Computed values

Q: What does LAK on r2SCAN geometries give for an In atom (bonded to 5 O; 2.84 Å from the defect) at an O vacancy holding one H (charge +1; as H on metal; the missing O was bonded to 2 In, 1 Ga and 1 Zn; nearest metals Ga at 1.8 Å, Zn at 2.2 Å, In at 2.6 Å, In at 2.8 Å and Ga at 3.3 Å) in non-crystalline InGaZnO4 formed by cooling at 270 kelvin per picosecond (remark: such values missed their lab check, which had only other elements; a learned potential made the glass)?
A: The ¹¹⁵In quadrupolar coupling constant C_Q is -318 MHz.

Task: estimate the B3LYP-D4/C-PCM result for the second transition state in the aqueous oxidation of the Si-Ge bond of SiF3-GeH3 (a cluster model of SiGe) by H2O2 (3 further explicit waters, etchant at 1 mol/L, multistep oxidation; at this point: Ge-O forms, Si-Ge breaks, O-O breaks and H transfer).
Answer: silicon–germanium separation along the bond to the leaving group 2.499 Å and magnitude of the imaginary frequency ν‡ 381 cm-1

Task: estimate the rev-vdW-DF2//r2SCAN+rVV10 result for bis(ethylcyclopentadienyl)ruthenium adsorbed on a full inhibitor layer of ethanethiol (bound by EtSH → C2H5S* + ½ H2; 6.3 per nm²) on pristine Ru(0001) (1.57 nm² supercell) (remark: not checked against measurements).
Answer: non-dissociative adsorption energy (negative if bound) -0.58 eV

Q: What does PW6B95-D3(BJ)//ωB97X-D3(BJ) give for the gas-phase protolysis Rh(acac)3 + CH3OH → Rh(CH3O)(acac)2 + Hacac (Hacac: acetylacetone (enol), acac: acetylacetonate) (remark: the same calculation in ωB97M-V missed its lab check on activation energies; the saddle lies below the separated products)?
A: The enthalpy barrier at 298 K with respect to the free reactants on the singlet potential energy surface is 72.7 kJ mol⁻¹.

Task: estimate the HSE06 (partly with r2SCAN force constants) + T-matrix and Boltzmann transport result for gold incorporated on the tin sublattice in rutile tin(IV) oxide (P42/mnm, tetragonal) (direction-averaged, q = +1, n_def = 1e20 cm⁻³, carrier-phonon scattering not included) (remark: the same calculation in r2SCAN missed its lab check on dopants that give free carriers).
Answer: LTC at 300 K with the defect modelled solely by its mass difference ΔM 41.1 W/(m K)

Task: estimate the RPBE//rev-vdW-DF2 result for platinum(V) fluoride (P21/c, monoclinic) (remark: open d shells are described poorly without a U; only collinear orders in a small cell were searched).
Answer: net moment m per formula unit 1 Bohr magnetons and maximum on-site magnetic moment 0.43 Bohr magnetons

Task: estimate the rev-vdW-DF2 result for the reaction RuCl(CO)2* → RuCl(CO)* + CO* on Ru/Si-terminated CsCl-type RuSi(110) (remark: this method puts whole depositions too far uphill).
Answer: reaction energy relative to isolated adsorbed species, without coadsorbate interactions -0.05 eV

Task: estimate the r2SCAN+rVV10 with PBEsol's Born charges and ε∞ result for rutile TiO2 with 2 Ti replaced by Ga and 1 oxygen vacancy in a supercell of 24 formula units (lowest arrangement found, stress-free, space group Amm2, the ideal rutile cell's axes a ≤ b, single domain at 0 K and fixed strain) (remark: this method missed its lab check; functionals disagree over twofold along one direction; undoped rutile TiO2 comes out much too soft).
Answer: average static dielectric constant 238, static dielectric constant ε0 in the a direction 155, static εr along b 155 and static dielectric tensor component εcc 403

Task: estimate the DFT-r2SCAN result for the (113) twin boundary in C54 TiSi2 decorated with F interstitials (1.4 nm⁻² solute, setting a < b < c) (remark: not checked against measurements).
Answer: ΔE_seg, most stable site, referenced to the like site in bulk TiSi2 (negative for binding) -2.58 eV

Task: estimate the PBE0-D3(BJ) result for gaseous RhCl3 (remark: a ground state's spin is unsure).
Answer: E(triplet) − E(singlet) -13.1 kJ mol⁻¹ and energy of the quintet relative to the singlet 15.6 kJ/mol

Q: What does PBEsol on HSE06 geometries give for Pt on Si's site in β-Si3N4 (P63/m) (charge -1, spin 1/2, about C1 symmetry, nucleus: Si with 4 N at 1.66 to 1.74 Å, 3.11 Å from the atom with the most spin) (remark: the isotropic part lacks core polarization)?
A: The isotropic ²⁹Si hyperfine parameter A_iso is -7.29 MHz and the anisotropic ²⁹Si hyperfine constant b (A∥ = a + 2b) is -0.98 MHz.

Q: What does r2SCAN on r2SCAN+rVV10 geometries give for a surface O atom (bonded to 5 Mg, and to Si of the adsorbate; 0.1 Å above the adsorbate-free surface's top heavy atom) beside reacted trisilylamine (rearranged) on pristine MgO (100) facet (adsorption density 0.71 nm⁻²) (remark: other products may be lower)?
A: The net Bader charge of the oxygen atom in the ground state is -1.67 e and the atoms-in-molecules (AIM) charge on O with the core vacancy present and its charge counted is -0.97 e.